Q: What does GGA-PBE give for a sheet of ZrPtS₄?
A: The ionization energy is 6.07 eV.

Task: estimate the GGA-PBEsol result for a sheet of BiIn₂SbTe₆ (uniaxial ε = -1% along the shortest lattice translation) (remark: doubtful).
Answer: ionization energy 5.22 eV

Q: What does GGA-PBE give for a sheet of ordered Cd₀.₅Zn₀.₅Cl₂ (in-plane εxx = εyy = +1.2%)?
A: The ionization energy is 7.93 eV.

Task: estimate the DFT-LDA result for a sheet of NaBiCl4 (+4% biaxial strain in its plane).
Answer: ionization energy 7.65 eV

Q: What does HSE06@PBE give for a sheet of AlSe (uniaxial ε = -0.75% along the shortest lattice translation)?
A: The ionization energy is 5.54 eV.

Q: What does GGA-PBEsol give for a sheet of Li₃AlGa₂S₆?
A: The ionization energy is 7.00 eV.

Q: What does GGA-PBEsol give for a sheet of SnSSe (at the lattice parameters of PtSSe)?
A: The ionization energy is 5.83 eV.

Q: What does GGA-PBE give for a sheet of CdI₂?
A: The ionization energy is 6.41 eV.